Computed values

[r2SCAN] amorphous InGaZnO4 cooled from the melt at 270 K/ps, O atom (bonded to 3 In and 1 Ga at 1.92 to 2.39 Å), quenched structure 1, no defects (remark: such values missed their lab check; a learned potential made the glass): nuclear quadrupole coupling constant C_Q of ¹⁷O = 1.88 MHz, asymmetry η_Q of the quadrupole coupling tensor = 0.71